Calculated properties

Ti4CN (space group Imma) was studied in r2SCAN, where its ΔH<sub>f</sub> equals -1.07 eV atom⁻¹.